Computed values

[optB88-vdW//rev-vdW-DF2] Ru(dmbd)(CO)3 adsorbed on Ru(0001) precovered with 1.3 dmbd per nm², 1.59 nm² cell, dmbd: 2,3-dimethylbutadiene (remark: the same calculation in rev-vdW-DF2 missed its lab check on clean surfaces; a ligand is bound by another atom than usual; an adsorbed state may be short-lived): ΔΔE_ads vs. clean surface (positive = weaker binding) = -0.05 eV
[rev-vdW-DF2] Mo(CH2CHCH2)Cp(CO)2 adsorbed on Mo(110) precovered with 4.6 NH per nm², 1.75 nm² cell (remark: this method missed its lab check on clean surfaces; it may split as it lands): ΔΔE_ads vs. clean surface (positive = weaker binding) = 0.40 eV